Simulation summary

We ran HSE on rhombohedral CsSbS₂ (#160) and found that its calculated band gap is 1.19 eV.

We ran HSE on hexagonal Cu₆InSn (#187) (m/n superlattice, m = 1, n = 1) (remark: doubtful: it includes the strain energy of another functional's geometry) and found that its formation energy is -0.06 eV/atom.

When SnGeO4 (Cmmm) (1 + 1 superlattice) is calculated with rigid-ion Morse (force field), the bulk modulus is 247 GPa.

We ran LDA on hexagonal titanium disulfide (#194) (remark: doubtful: it includes the strain energy of another functional's geometry) and found that its formation energy is -1.31 eV/atom. In experiments on TiS2 (hexagonal, P-3m1), the formation enthalpy is -407.1 kJ/mol (298 K).

We ran r²SCAN on Sr2Ag2Pd2ZnGe3 (P-4m2) (1 + 1 superlattice) and found that its density of states within about 0.4 eV of the Fermi level is 0.421 states/eV per atom.

When hexagonal KInO₂ (#194) is calculated with SevenNet-0 (machine-learned potential), the volume is 15.1 Å³/atom.

We ran GGA-PBEsol on tetragonal MgGeSbAs (#81) (m/n superlattice, m = 2, n = 2) and found that its volume is 27.6 Å³/atom.

When monoclinic Hg₂BiSbAs₂ (#6) (m/n superlattice, m = 1, n = 1) is calculated with PET-OMAD-S (machine-learned potential), the bulk modulus is 24 GPa.

When trigonal Cr₃Fe₃N₂ (#149) (m/n superlattice, m = 2, n = 2) is calculated with GGA-PBEsol, the formation energy is -0.26 eV/atom.

We ran OFR2 on MgCoNiIn (F-43m) and found that its net magnetic moment is 0.23 μB/atom.

When cubic HfFeZn₄ (#216) is calculated with PBEsol+DMFT, the largest lasting moment of a d shell in the paramagnet is 0.131 μB and the largest instantaneous moment of a d shell is 1.814 μB.

When hexagonal nickel carbide (#182) is calculated with GGA-PBEsol, the density is 8.243 g/cm³, the mean distance to the nearest neighbour is 1.867 Å, the lattice constant a is 4.523 Å, the lattice constant c is 4.277 Å and the mean distance from Ni to its 2 nearest neighbours is 1.867 Å. Experimentally, Ni3C (R-3c) has a density of 7.957 g/cm³ (298 K).